DFT results

With r²SCAN, we obtain for an O atom (bonded to 3 In and 2 Zn; to 2 In and 2 Zn without the defect; 2.93 Å from the defect) at an O vacancy (charge 0; the missing O was bonded to 1 In and 3 Zn; nearest metals Zn at 1.4 Å, Zn at 1.8 Å, In at 2.0 Å, Zn at 2.5 Å and Zn at 3.1 Å) in amorphous In-Zn mixed oxide with a molar In-to-Zn ratio of 1:3 (remark: not checked against measurements; a learned potential made the glass; the structure isn't a minimum in HSE06; with the core hole its sign may differ) an initial-state O 1s core-level binding energy shift relative to the O average in the defect-free film of -0.01 eV and an initial-state contribution to the O 1s binding energy shift, referenced to the same atom with no defect present of 0.10 eV.
With r²SCAN, we obtain for an O atom (bonded to 1 In and 2 Zn; to 3 In and 1 Zn without the defect; 1.49 Å from the defect) at interstitial H (charge -1; as a hydroxyl; nearest metals Zn at 2.5 Å, Zn at 2.6 Å, Zn at 2.7 Å, In at 2.8 Å and Zn at 3.0 Å) in amorphous In-Zn mixed oxide with a molar In-to-Zn ratio of 1:1 (remark: not checked against measurements; a learned potential made the glass; it may ionize in a larger cell; metals trap two of the electrons, and in HSE06 such forms are almost never as stable as charge +1; includes a lasting rearrangement of the glass; without the cell's charged background, about 0.2 eV higher per unit of positive charge; with the core hole its sign may differ) an initial-state O 1s core-level binding energy shift relative to the O average in the defect-free film of -0.53 eV and an initial-state contribution to the O 1s binding energy shift, referenced to the same atom with no defect present of -0.32 eV.
Calculations on an O atom (neighbours Ga at 1.83 Å (which has 4 O), Ga at 1.92 Å (4 O), Zn at 2.02 Å (4 O), Zn at 2.03 Å (4 O); 2.63 Å from the defect) at an O vacancy holding two H (charge 0; as two H on metals; the missing O was bonded to 2 Ga and 1 Zn; nearest metals Ga at 1.9 Å, Zn at 1.9 Å, Ga at 2.2 Å, Ga at 2.8 Å and In at 3.6 Å) in amorphous In-Ga-Zn oxide (In:Ga:Zn = 2:1:1) with r²SCAN (remark: not checked against measurements; a learned potential made the glass; includes a lasting rearrangement of the glass; with the core hole its sign may differ) yield an initial-state O 1s core-level binding energy shift relative to the O average in the defect-free film of -0.15 eV and an initial-state contribution to the O 1s binding energy shift, referenced to the same atom with no defect present of -0.64 eV.
With r²SCAN, we obtain for an O atom (neighbours Zn at 1.86 Å (which has 3 O), Zn at 1.93 Å (4 O), In at 2.05 Å (5 O)) in a-InGaZnO4 at a low density of 4.75 g/cm³ (quenched structure 1, no defects) (remark: not checked against measurements; a learned potential made the glass) an initial-state O 1s core-level binding energy shift relative to the O average in the defect-free film of -0.08 eV.
Calculations on an O atom (of a hydroxyl; neighbours In at 2.07 Å (which has 5 O), In at 2.14 Å (6 O); H at 0.976 Å; 0.98 Å from the defect) at interstitial H (charge +1; as a hydroxyl; nearest metals In at 2.6 Å, Ga at 2.6 Å, In at 2.8 Å, In at 3.1 Å and In at 3.1 Å) in amorphous In-Ga-Zn oxide (In:Ga:Zn = 3:2:1) with r²SCAN (remark: not checked against measurements; a learned potential made the glass; includes a lasting rearrangement of the glass; without the cell's charged background, about 0.2 eV higher per unit of positive charge; with the core hole its sign may differ) yield an initial-state O 1s core-level binding energy shift relative to the O average in the defect-free film of 0.37 eV and an initial-state contribution to the O 1s binding energy shift, referenced to the same atom with no defect present of -0.30 eV.
Calculations on an O atom (bonded to 3 Ga; 2.71 Å from the defect) at an O vacancy holding one H (charge -1; as H on metal; the missing O was bonded to 3 Ga; nearest metals Ga at 1.7 Å, Ga at 1.8 Å, Ga at 2.5 Å, Ga at 3.0 Å and Ga at 3.7 Å) in amorphous form of Ga2O3 with r²SCAN (remark: not checked against measurements; a learned potential made the glass; metals trap two of the electrons, and in HSE06 such forms are almost never as stable as charge +1; without the cell's charged background, about 0.2 eV higher per unit of positive charge; with the core hole its sign may differ) yield an initial-state O 1s core-level binding energy shift relative to the O average in the defect-free film of -0.19 eV and an initial-state contribution to the O 1s binding energy shift, referenced to the same atom with no defect present of -0.22 eV.
With r²SCAN, we obtain for an O atom (bonded to 1 In, 1 Ga and 1 Zn; 2.93 Å from the defect) at an O vacancy holding one H (charge +1; as H on metal; the missing O was bonded to 2 Ga and 2 Zn; nearest metals Ga at 1.9 Å, Zn at 2.1 Å, Zn at 2.5 Å, Ga at 3.0 Å and Zn at 3.1 Å) in amorphous multicomponent oxide with In, Ga and Zn cations in a mole ratio of 1:3:6 (remark: not checked against measurements; a learned potential made the glass; without the cell's charged background, about 0.2 eV higher per unit of positive charge; with the core hole its sign may differ) an initial-state O 1s core-level binding energy shift relative to the O average in the defect-free film of -0.35 eV and an initial-state contribution to the O 1s binding energy shift, referenced to the same atom with no defect present of -0.14 eV.
With r²SCAN, we obtain for an O atom (bonded to 3 In and 1 Zn; 3.40 Å from the defect) at an O vacancy holding one H (charge -1; as H on metal; the missing O was bonded to 1 Ga and 2 Zn; nearest metals In at 1.6 Å, In at 1.8 Å, Zn at 1.9 Å, Zn at 3.5 Å and In at 3.6 Å) in amorphous In-Ga-Zn oxide (In:Ga:Zn = 5:1:3) (remark: not checked against measurements; a learned potential made the glass; it may ionize in a larger cell; metals trap two of the electrons, and in HSE06 such forms are almost never as stable as charge +1; without the cell's charged background, about 0.2 eV higher per unit of positive charge; with the core hole its sign may differ) an initial-state O 1s core-level binding energy shift relative to the O average in the defect-free film of 0.16 eV and an initial-state contribution to the O 1s binding energy shift, referenced to the same atom with no defect present of -0.05 eV.
With r²SCAN, we obtain for an O atom (bonded to 3 In and 1 Ga; 3.37 Å from the defect) at interstitial H (charge -1; as a hydroxyl; nearest metals In at 2.5 Å, In at 2.5 Å, In at 2.8 Å, In at 3.0 Å and In at 3.1 Å) in amorphous In-Ga mixed oxide with a molar In-to-Ga ratio of 3:1 (remark: not checked against measurements; a learned potential made the glass; it may ionize in a larger cell; metals trap two of the electrons, and in HSE06 such forms are almost never as stable as charge +1; includes a lasting rearrangement of the glass; without the cell's charged background, about 0.2 eV higher per unit of positive charge; with the core hole its sign may differ) an initial-state O 1s core-level binding energy shift relative to the O average in the defect-free film of 0.26 eV and an initial-state contribution to the O 1s binding energy shift, referenced to the same atom with no defect present of -0.37 eV.
With r²SCAN, we obtain for an O atom (bonded to 3 In; 3.43 Å from the defect) at an O vacancy holding one H (charge +1; as H on metal; the missing O was bonded to 3 In; nearest metals In at 1.9 Å, In at 2.2 Å, In at 2.8 Å, In at 3.3 Å and In at 3.6 Å) in amorphous multicomponent oxide with In, Ga and Zn cations in a mole ratio of 10:1:1 (remark: not checked against measurements; a learned potential made the glass; without the cell's charged background, about 0.2 eV higher per unit of positive charge; with the core hole its sign may differ) an initial-state O 1s core-level binding energy shift relative to the O average in the defect-free film of -0.25 eV and an initial-state contribution to the O 1s binding energy shift, referenced to the same atom with no defect present of 0.16 eV.
With r²SCAN, we obtain for an O atom (bonded to 1 In and 3 Zn; 2.67 Å from the defect) at interstitial H (charge +1; as a hydroxyl; nearest metals Zn at 2.5 Å, In at 2.5 Å, Ga at 2.6 Å, Zn at 2.7 Å and Zn at 3.0 Å) in amorphous multicomponent oxide with In, Ga and Zn cations in a mole ratio of 5:1:6 (remark: not checked against measurements; a learned potential made the glass; includes a lasting rearrangement of the glass; without the cell's charged background, about 0.2 eV higher per unit of positive charge; with the core hole its sign may differ) an initial-state O 1s core-level binding energy shift relative to the O average in the defect-free film of 0.01 eV and an initial-state contribution to the O 1s binding energy shift, referenced to the same atom with no defect present of -0.10 eV.
Calculations on an O atom (bonded to 2 Ga and 1 Zn; 2.93 Å from the defect) at interstitial H (charge -1; as a hydroxyl; nearest metals Zn at 2.3 Å, Ga at 2.5 Å, Ga at 2.5 Å, Zn at 2.6 Å and Zn at 2.8 Å) in amorphous multicomponent oxide with In, Ga and Zn cations in a mole ratio of 2:1:2 with r²SCAN (remark: not checked against measurements; a learned potential made the glass; metals trap two of the electrons, and in HSE06 such forms are almost never as stable as charge +1; without the cell's charged background, about 0.2 eV higher per unit of positive charge; with the core hole its sign may differ) yield an initial-state O 1s core-level binding energy shift relative to the O average in the defect-free film of -0.03 eV and an initial-state contribution to the O 1s binding energy shift, referenced to the same atom with no defect present of 0.14 eV.
Calculations on an O atom (bonded to 1 In and 3 Zn; 2.86 Å from the defect) at an O vacancy holding one H (charge +1; as H on metal; the missing O was bonded to 4 Zn; nearest metals Zn at 2.0 Å, Zn at 2.1 Å, Zn at 2.2 Å, Zn at 2.6 Å and Zn at 3.6 Å) in amorphous In-Zn mixed oxide with a molar In-to-Zn ratio of 1:5 with r²SCAN (remark: not checked against measurements; a learned potential made the glass; includes a lasting rearrangement of the glass; without the cell's charged background, about 0.2 eV higher per unit of positive charge; with the core hole its sign may differ) yield an initial-state O 1s core-level binding energy shift relative to the O average in the defect-free film of 0.20 eV and an initial-state contribution to the O 1s binding energy shift, referenced to the same atom with no defect present of 0.19 eV.
Calculations on an O atom (bonded to 1 In and 2 Ga; 2.84 Å from the defect) at interstitial H (charge -1; as H on metal; nearest metals Zn at 1.7 Å, In at 2.0 Å, Ga at 2.5 Å, Zn at 3.0 Å and In at 3.1 Å) in amorphous In-Ga-Zn oxide (In:Ga:Zn = 4:2:3) with r²SCAN (remark: not checked against measurements; a learned potential made the glass; usually not the lowest form at this charge; includes a lasting rearrangement of the glass; without the cell's charged background, about 0.2 eV higher per unit of positive charge; with the core hole its sign may differ) yield an initial-state O 1s core-level binding energy shift relative to the O average in the defect-free film of 0.28 eV and an initial-state contribution to the O 1s binding energy shift, referenced to the same atom with no defect present of -0.14 eV.
With r²SCAN, we obtain for an O atom (bonded to 2 In, 1 Ga and 1 Zn; 2.96 Å from the defect) at an O vacancy holding one H (charge +1; as H on metal; the missing O was bonded to 1 In and 2 Ga; nearest metals Ga at 1.8 Å, In at 2.3 Å, Ga at 2.7 Å, In at 3.6 Å and In at 3.6 Å) in amorphous multicomponent oxide with In, Ga and Zn cations in a mole ratio of 4:1:1 (remark: not checked against measurements; a learned potential made the glass; without the cell's charged background, about 0.2 eV higher per unit of positive charge; with the core hole its sign may differ) an initial-state O 1s core-level binding energy shift relative to the O average in the defect-free film of 0.35 eV and an initial-state contribution to the O 1s binding energy shift, referenced to the same atom with no defect present of -0.04 eV.
With r²SCAN, we obtain for an O atom (neighbours Zn at 1.92 Å (which has 4 O), Zn at 1.95 Å (4 O), Zn at 1.96 Å (4 O), Zn at 2.10 Å (3 O); 2.55 Å from the defect) at interstitial H (charge -1; as H on metal; nearest metals Zn at 1.7 Å, Zn at 2.0 Å, Zn at 2.2 Å, Zn at 3.0 Å and Ga at 3.2 Å) in amorphous Ga-Zn oxide (Ga:Zn = 1:5) (remark: not checked against measurements; a learned potential made the glass; usually not the lowest form at this charge; without the cell's charged background, about 0.2 eV higher per unit of positive charge; with the core hole its sign may differ) an initial-state O 1s core-level binding energy shift relative to the O average in the defect-free film of -0.37 eV and an initial-state contribution to the O 1s binding energy shift, referenced to the same atom with no defect present of -0.69 eV.
Calculations on an O atom (bonded to 3 In and 1 Zn; 3.46 Å from the defect) at interstitial H (charge -1; as a hydroxyl; nearest metals Zn at 2.3 Å, Zn at 2.4 Å, Ga at 2.7 Å, Zn at 2.7 Å and Ga at 2.7 Å) in amorphous In-Ga-Zn oxide (In:Ga:Zn = 2:2:1) with r²SCAN (remark: not checked against measurements; a learned potential made the glass; the structure isn't a minimum in HSE06; metals trap two of the electrons, and in HSE06 such forms are almost never as stable as charge +1; without the cell's charged background, about 0.2 eV higher per unit of positive charge; with the core hole its sign may differ) yield an initial-state O 1s core-level binding energy shift relative to the O average in the defect-free film of 0.51 eV and an initial-state contribution to the O 1s binding energy shift, referenced to the same atom with no defect present of 0.52 eV.
Calculations on an O atom (bonded to 4 In; 3.49 Å from the defect) at an O vacancy holding one H (charge -1; as H on metal; the missing O was bonded to 3 In and 1 Ga; nearest metals Ga at 1.4 Å, In at 2.0 Å, In at 2.5 Å, In at 3.6 Å and Ga at 3.9 Å) in amorphous multicomponent oxide with In, Ga and Zn cations in a mole ratio of 3:1:1 with r²SCAN (remark: not checked against measurements; a learned potential made the glass; metals trap two of the electrons, and in HSE06 such forms are almost never as stable as charge +1; without the cell's charged background, about 0.2 eV higher per unit of positive charge; with the core hole its sign may differ) yield an initial-state O 1s core-level binding energy shift relative to the O average in the defect-free film of -0.46 eV and an initial-state contribution to the O 1s binding energy shift, referenced to the same atom with no defect present of 0.03 eV.
Calculations on an O atom (bonded to 3 Zn; 2.76 Å from the defect) at interstitial H (charge +1; as a hydroxyl; nearest metals Zn at 2.3 Å, In at 2.5 Å, Zn at 2.6 Å, In at 2.7 Å and Zn at 3.2 Å) in amorphous multicomponent oxide with In, Ga and Zn cations in a mole ratio of 1:1:2 with r²SCAN (remark: not checked against measurements; a learned potential made the glass; without the cell's charged background, about 0.2 eV higher per unit of positive charge; with the core hole its sign may differ) yield an initial-state O 1s core-level binding energy shift relative to the O average in the defect-free film of -0.33 eV and an initial-state contribution to the O 1s binding energy shift, referenced to the same atom with no defect present of 0.35 eV.
Calculations on an O atom (bonded to 3 Ga; 2.66 Å from the defect) at interstitial H (charge -1; as a hydroxyl; nearest metals Ga at 2.4 Å, Ga at 2.4 Å, Ga at 2.4 Å, Ga at 2.5 Å and Ga at 2.8 Å) in amorphous multicomponent oxide with In, Ga and Zn cations in a mole ratio of 1:4:1 with r²SCAN (remark: not checked against measurements; a learned potential made the glass; it may ionize in a larger cell; metals trap two of the electrons, and in HSE06 such forms are almost never as stable as charge +1; without the cell's charged background, about 0.2 eV higher per unit of positive charge; with the core hole its sign may differ) yield an initial-state O 1s core-level binding energy shift relative to the O average in the defect-free film of 0.89 eV and an initial-state contribution to the O 1s binding energy shift, referenced to the same atom with no defect present of 0.14 eV.
With r²SCAN, we obtain for an O atom (bonded to 3 In; 3.83 Å from the defect) (the higher in shift of 2 such) at an O vacancy (charge +2; the missing O was bonded to 3 In; nearest metals In at 2.4 Å, In at 2.6 Å, In at 2.8 Å, In at 3.8 Å and In at 3.9 Å) in amorphous form of In2O3 (remark: not checked against measurements; a learned potential made the glass; without the cell's charged background, about 0.2 eV higher per unit of positive charge; with the core hole its sign may differ) an initial-state O 1s core-level binding energy shift relative to the O average in the defect-free film of -0.01 eV and an initial-state contribution to the O 1s binding energy shift, referenced to the same atom with no defect present of 0.00 eV.
With r²SCAN, we obtain for an O atom (bonded to 2 In and 1 Zn; 3.21 Å from the defect) at an O vacancy holding one H (charge +1; as H on metal; the missing O was bonded to 3 In; nearest metals In at 2.0 Å, In at 2.0 Å, In at 2.2 Å, Ga at 3.5 Å and Zn at 3.7 Å) in amorphous multicomponent oxide with In, Ga and Zn cations in a mole ratio of 3:1:2 (remark: not checked against measurements; a learned potential made the glass; without the cell's charged background, about 0.2 eV higher per unit of positive charge; with the core hole its sign may differ) an initial-state O 1s core-level binding energy shift relative to the O average in the defect-free film of -0.10 eV and an initial-state contribution to the O 1s binding energy shift, referenced to the same atom with no defect present of 0.17 eV.
With r²SCAN, we obtain for an O atom (bonded to 2 Ga and 1 Zn; 3.20 Å from the defect) at interstitial H (charge -1; as H on metal; nearest metals Zn at 1.7 Å, Zn at 1.9 Å, Zn at 2.3 Å, Zn at 2.8 Å and Zn at 3.0 Å) in amorphous Ga-Zn mixed oxide with a molar Ga-to-Zn ratio of 1:1 (remark: not checked against measurements; a learned potential made the glass; usually not the lowest form at this charge; includes a lasting rearrangement of the glass; without the cell's charged background, about 0.2 eV higher per unit of positive charge; with the core hole its sign may differ) an initial-state O 1s core-level binding energy shift relative to the O average in the defect-free film of -0.03 eV and an initial-state contribution to the O 1s binding energy shift, referenced to the same atom with no defect present of 0.24 eV.
Calculations on the model's only O atom bonded to two Hf and one W in the amorphous HfO2 in a stack of amorphous HfO2 film between (110)-oriented tungsten electrodes with PBEsol on r2SCAN geometries (remark: atoms' shifts narrowly missed their lab check; one small model of the interface; the stack has a lower, rebuilt form; the shift's zero is unsure by a few tenths of an eV) yield an initial-state O 1s binding-energy shift (relative to the mean line 3 to 5.5 Å from the metal in the amorphous HfO2) of 0.58 eV.